Computed values

the Sr$_{2}$InSn(100) surface in P2$_{1}$/m (6.2 Å film) was studied in r2SCAN, where its density of states within about 0.2 eV of the Fermi level equals 0.495 states/eV per atom.
The (100) surface of Sn3Ge5C2 in Imm2 (7.7 Å film) was studied in PBEsol, where its density of states within about 0.2 eV of the Fermi level equals 0.264 states/eV per atom.
NpIrSn in P-62m was studied in LDA, where its density of states within about 0.2 eV of the Fermi level equals 2.541 states/eV per atom, its spin polarisation near the Fermi level equals 86.65 % and its largest spin moment on one atom equals 3.205 μB.
A (110)-oriented film of TaNbVW (about 11 Å thick) was studied in HSE12s, where its density of states within about 0.2 eV of the Fermi level equals 0.971 states/eV per atom.
Within r2SCAN, the Sc$_{3}$FeC$_{4}$(010) surface in Immm (6.5 Å film) is found to have a density of states within about 0.2 eV of the Fermi level of 0.506 states/eV per atom, a spin polarisation near the Fermi level of 1.19 % and a largest spin moment on one atom of 2.612 μB.
CoCuSn$_{6}$ in R$\bar{3}$ was studied in HSE06, where its density of states within about 0.2 eV of the Fermi level equals 0.442 states/eV per atom.
Sr3NiAu in C2/m was studied in PBEsol, where its density of states within about 0.2 eV of the Fermi level equals 0.921 states/eV per atom, its shear modulus (Hill average) equals 11.37 GPa, its Young's modulus (Hill average) equals 28.14 GPa, its Poisson's ratio (Hill average) equals 0.237, its longitudinal speed of sound in a polycrystal equals 2.503 km/s and its transverse speed of sound in a polycrystal equals 1.469 km/s.
A (110) film of Fr3Bi (about 10 Å thick, with Cs for the outermost Fr) was studied in r2SCAN, where its density of states within about 0.2 eV of the Fermi level equals 0.481 states/eV per atom.
Within vdW-DF2, La$_{2}$Rh$_{2}$Pd in Immm is found to have a density of states within about 0.2 eV of the Fermi level of 0.464 states/eV per atom.
Within r2SCAN, a (001) film of MoCo2 (about 8 Å thick ({0001} on the underlying hexagonal axes), with Al for the outermost Co) is found to have a density of states within about 0.2 eV of the Fermi level of 0.794 states/eV per atom, a spin polarisation near the Fermi level of -21.48 % and a largest spin moment on one atom of 1.506 μB.
the Ti$_{6}$CBi$_{2}$(101) surface in I4/mmm (19.4 Å film) was studied in HSE06 (remark: doubtful: the average over energy may be far from the value at the Fermi level itself, and can even change the other way), where its density of states within about 0.2 eV of the Fermi level equals 0.565 states/eV per atom.
Within HISS, the Mn$_{2}$Ge(10$\bar{1}$0) surface in P6$_{3}$/mmc (7.1 Å film) is found to have a density of states within about 0.2 eV of the Fermi level of 0.247 states/eV per atom, a spin polarisation near the Fermi level of -11.99 % and a largest spin moment on one atom of 4.278 μB.
Within LDA, Sc$_{6}$Sn$_{2}$O in P$\bar{3}$m1 is found to have a density of states within about 0.2 eV of the Fermi level of 1.223 states/eV per atom.
the UPTe(100) surface in I4/mmm (4.0 Å film) was studied in PBEsol, where its density of states within about 0.2 eV of the Fermi level equals 2.366 states/eV per atom, its spin polarisation near the Fermi level equals 94.50 % and its largest spin moment on one atom equals 1.987 μB.
Within LDA, CaMgLa$_{2}$ in P4mm is found to have a density of states within about 0.2 eV of the Fermi level of 1.159 states/eV per atom and a mean Fermi velocity of 2.972 10⁵ m/s.
The (110) surface of HfZr2CN2 in I4/mmm (11.4 Å film) was studied in PBEsol, where its density of states within about 0.2 eV of the Fermi level equals 0.268 states/eV per atom.
Within vdW-DF-cx, the (110) surface of Zr2NbBi in P4/mmm (15.5 Å film) is found to have a density of states within about 0.2 eV of the Fermi level of 0.799 states/eV per atom.
the Rb$_{3}$As$_{2}$(110) surface in C2/c (18.9 Å film) was studied in PBEsol, where its density of states within about 0.2 eV of the Fermi level equals 0.929 states/eV per atom.
Ta5Mo4 in I4/mmm was studied in HSE12, where its density of states within about 0.2 eV of the Fermi level equals 0.520 states/eV per atom.
Sc$_{3}$Cu$_{2}$ in P4/mmm was studied in PBEsol, where its density of states within about 0.2 eV of the Fermi level equals 0.980 states/eV per atom.
The (100) surface of NiHfAs2 in P4/nmm (3.8 Å film) was studied in PBEsol, where its density of states within about 0.2 eV of the Fermi level equals 0.691 states/eV per atom.
Hf$_{3}$RhCo$_{2}$Al$_{3}$ in P$\bar{6}$2m was studied in HSE06, where its density of states within about 0.2 eV of the Fermi level equals 0.467 states/eV per atom.
Within r2SCAN, the ZrCuSn(010) surface in Pnma (8.6 Å film) is found to have a density of states within about 0.2 eV of the Fermi level of 0.603 states/eV per atom.
the Ru$_{3}$RhPt$_{2}$(11$\bar{2}$0) surface in P3m1 (8.1 Å film) was studied in HSE06, where its density of states within about 0.2 eV of the Fermi level equals 0.947 states/eV per atom.
the MoRh$_{5}$Ga$_{4}$(101) surface in P4/mmm (11.3 Å film) was studied in r2SCAN+rVV10, where its density of states within about 0.2 eV of the Fermi level equals 0.495 states/eV per atom.
the Mg$_{2}$La$_{3}$Ag(110) surface in P4/mmm (11.0 Å film) was studied in r2SCAN, where its density of states within about 0.2 eV of the Fermi level equals 1.069 states/eV per atom.
the Ti$_{2}$NbRu$_{3}$(110) surface in P4/mmm (8.7 Å film) was studied in r2SCAN+SOC, where its density of states within about 0.2 eV of the Fermi level equals 0.610 states/eV per atom.
Within PBEsol, the NiAgCu$_{2}$Al$_{6}$(11$\bar{2}$0) surface in P3m1 (8.3 Å film) is found to have a density of states within about 0.2 eV of the Fermi level of 0.263 states/eV per atom.
Within PBEsol, Pd3Te4 in R-3m is found to have a density of states within about 0.2 eV of the Fermi level of 0.409 states/eV per atom.
the Ca$_{2}$PtP(010) surface in Amm2 (6.4 Å film) was studied in HISS, where its density of states within about 0.2 eV of the Fermi level equals 0.456 states/eV per atom.
A (110)-oriented film of Rh$_{5}$Ni (about 8 Å thick ({100} on the underlying cubic axes), with Pd for the outermost Ni) was studied in HISS, where its density of states within about 0.2 eV of the Fermi level equals 1.056 states/eV per atom.
V$_{4}$Ru$_{3}$Co in P4/mmm was studied in PBEsol, where its density of states within about 0.2 eV of the Fermi level equals 1.305 states/eV per atom, its spin polarisation near the Fermi level equals -13.55 %, its shear modulus (Hill average) equals 82.83 GPa, its Young's modulus (Hill average) equals 224.7 GPa, its elastic constant C11 equals 337.9 GPa and its elastic constant C12 equals 244.7 GPa.